When Zr6MnBi2 in P-62m is calculated with PET-OMat-S (machine-learned potential), the ΔEf is -0.30 eV per atom.

When Ni5Si in P-62m is calculated with DFT (PBEsol), the ΔEf is -0.32 eV per atom.

We ran DFT (PBEsol) on ordered LaSe1.5S0.5 in Imm2 and found that its ΔEf is -1.71 eV per atom.

We ran DFT-LDA on TaWC in P-3m1 (remark: doubtful: it includes the strain energy of another functional's geometry) and found that its ΔEf is -0.37 eV per atom.

When Ca2PdH4 in I4/mmm is calculated with DFT (r2SCAN), the ΔEf is -0.64 eV per atom.

We ran vdW-DF3-opt1 on NbIr2Cu in I4/mmm (remark: doubtful: it includes the strain energy of another functional's geometry) and found that its ΔEf is -0.39 eV per atom.

When Y3MnAl3Si2 in P-62m is calculated with DFT-LDA (remark: not the ground state; doubtful: it includes the strain energy of another functional's geometry), the ΔEf is -0.66 eV per atom.

When Mg3Sc4Al in P4/mmm is calculated with DFT-LDA (remark: doubtful: it includes the strain energy of another functional's geometry), the ΔEf is -0.13 eV per atom.

When Pt4AuCu in P4/mmm is calculated with DFT (PBEsol), the ΔEf is -0.01 eV per atom.

We ran AM05 on Ba3Pd7In2 in C2/m (remark: doubtful: it includes the strain energy of another functional's geometry) and found that its ΔEf is -0.58 eV per atom.

When Ca3Mg2In3 in Immm is calculated with mBEEF (remark: doubtful: it includes the strain energy of another functional's geometry), the ΔEf is -0.35 eV per atom.

We ran DFT (r2SCAN) on NbNiGe in I4/mmm and found that its ΔEf is -0.48 eV per atom.

We ran DFT-LDA on CuCd2InS4 in I-42m (remark: doubtful: it includes the strain energy of another functional's geometry) and found that its ΔEf is -0.62 eV per atom.

When InGa2BAs4 in Cm is calculated with hybrid DFT (HSE06), the ΔEf is -0.18 eV per atom.

When Sc4PtAu2Zn in R-3m is calculated with hybrid DFT (HSE06) (remark: doubtful: it includes the strain energy of another functional's geometry), the ΔEf is -0.89 eV per atom.

We ran DFT (PBEsol) on BaCaRu2O6 in Pmn21 (remark: doubtful: a missing or small moment may come from starting with too little spin, or none) and found that its ΔEf is -1.87 eV per atom.

When Li2HfCl6 in R-3 is calculated with r2SCAN+D3(BJ), the ΔEf is -2.18 eV per atom.

We ran rev-vdW-DF2 on Cs2LiSb in Cmcm (remark: doubtful: it includes the strain energy of another functional's geometry) and found that its ΔEf is -0.50 eV per atom.

We ran hybrid DFT (HSE06) on TiMoAl2 in Imm2 (remark: doubtful: it includes the strain energy of another functional's geometry) and found that its ΔEf is -0.30 eV per atom.

We ran hybrid DFT (HSE06) on Nb4IrRhAl6 in P-3m1 (remark: doubtful: it includes the strain energy of another functional's geometry) and found that its ΔEf is -0.74 eV per atom.

We ran DFT (PBEsol) on dititanium carbide in Pnma and found that its ΔEf is -0.70 eV per atom.

We ran DFT (r2SCAN) on Sr3CaPt2Pd in R3m and found that its ΔEf is -0.73 eV per atom.

When B20 PtAl in P213 is calculated with DFT (PBEsol), the ΔEf is -1.05 eV per atom. In experiments on it, the formation enthalpy is -47.95 kcal/mol (298 K).

We ran DFT (PBEsol) on CaLa2ZrO6 in R-3 and found that its ΔEf is -3.40 eV per atom.